Computed values

| crystal | symmetry | system | method | remark | result |
|---|---|---|---|---|---|
| NaSbF<sub>4</sub> | R-3m | - | HSE06@PBE | - | computed bandgap energy 5.00 eV |
| ZnCoFeCr | F-43m | - | PBEsol | - | E<sub>form</sub> 0.25 eV atom⁻¹ |
| NiCoGeSi | P2<sub>1</sub> | - | PBEsol | - | mean atomic volume 11.5 Å³/atom |
| Bi<sub>4</sub>Au<sub>2</sub>YLa | P4mm | - | PET-OMat-S (machine-learned potential) | without LO-TO splitting | highest phonon wavenumber at q = 0 (without LO–TO splitting) 118 cm⁻¹ |
| SrNi5 | P6/mmm | - | PET-OMat-S (machine-learned potential) | - | E<sub>form</sub> -0.02 eV atom⁻¹ |
| ordered VSe<sub>1.5</sub>Te<sub>0.5</sub> | - | 2D form, biaxial in-plane strain ε = +2.4% | PBEsol | doubtful | ionization energy 5.18 eV |
| Ga<sub>2</sub>CrO<sub>4</sub> | Fd-3m | - | PET-OMat-S (machine-learned potential) | not the ground state | lowest zone-center optical phonon frequency (negative if imaginary) 125.6 cm⁻¹ |
| Al<sub>2</sub>RhLi | Fm-3m | - | PBEsol | - | near-Fermi-level density of states (DOS, window half-width ≈ 0.2 eV) 0.369 states/eV per atom; mean Fermi velocity ⟨v<sub>F</sub>⟩ 8.196 10⁵ m/s; orientationally averaged unscreened plasma frequency 7.193 eV; ρ × λ (directional average) 8.310 10⁻¹⁶ Ω m² |
| cubic spinel In<sub>2</sub>CdO<sub>4</sub> | - | - | PBE0@PBE | - | computed bandgap energy 3.02 eV |
| WReS2Se2 | Pm | +3% biaxial strain in the (001) plane | PBE+D3(BJ) | - | lattice constant a 5.716 angstrom; b-axis length 3.281 angstrom; lattice constant c 12.25 angstrom; mass per unit volume 8.558 g cm⁻³; avg. NN distance r<sub>NN</sub> 2.441 angstrom; d<sub>min</sub>(S–first shell) 2.365 angstrom |
| ZrS<sub>2</sub> | - | 2D form, uniaxial strain of +1.5% parallel to the shortest primitive vector | HSE06 | - | ionization energy 6.95 eV |
| SrK<sub>2</sub>H<sub>2</sub>Br<sub>2</sub> | P4/mmm | at p = 2 GPa | HSE06@PBE | - | computed bandgap energy 3.93 eV |